Computed values

BiSbP6 (P2_13) by r²SCAN → ρ 3.06 g/cc, cohesive energy 3.06 eV per atom
LiSc3Pd2 (Fd-3m), interstitial H by r²SCAN → E_bind (single H interstitial) 0.78 eV, effective volume of one added hydrogen atom -0.6 Å3, change in the cell's net magnetic moment due to a single hydrogen interstitial 0.00 Bohr magnetons
Ag45Bi30As2 (P-1) by r2SCAN+rVV10 → heat of formation 0.03 eV per atom
Cu2ReBr6 (Pnn2) by r2SCAN+rVV10 → mean atomic volume 25.5 Å³/atom
PtTiS4 (P-3m1) by r2SCAN+rVV10 → mean atomic volume 19.3 Å³/atom
Sc7Pd40Sn8Si (I4/mmm), (001) surface by r²SCAN → work function φ 4.69 eV
Ti19N20 (I4/m) by r²SCAN → net spin moment 0.00 μ_B/atom
K3Cu3Sb2 (R-3m) by r²SCAN → shear modulus G 11 GPa, Young's modulus of elasticity 28 GPa
K6Li4Ba5Mg5H30 (R-3m) by r²SCAN → ρ 2.58 g/cc, energy relative to competing phases 26 meV per atom, cohesive energy 2.46 eV per atom
LiBi3O8 (P2_1/c) by r²SCAN → heat of formation -1.03 eV per atom
Ti3MoN4 (I4/mmm) by r²SCAN → bulk elastic modulus 311 GPa
Cr2Be3Si (P4_332) by r²SCAN → net spin moment 0.00 μ_B/atom